DFT results

Calculations on Au8Ca2Sn in C2/m, No. 12 with DFT-r2SCAN yield a volume per atom of 20.5 Å³ per atom.

Calculations on Cu5PS4Cl2 in Amm2 with DFT-r2SCAN yield a volume per atom of 17.1 Å³ per atom.

Calculations on CaCl6InV in P312, No. 149 with r2SCAN+U+rVV10 yield a volume per atom of 28.6 Å³ per atom.

Calculations on Au5Ba12Mg in Immm, No. 71 with DFT-r2SCAN yield a volume per atom of 43.5 Å³ per atom.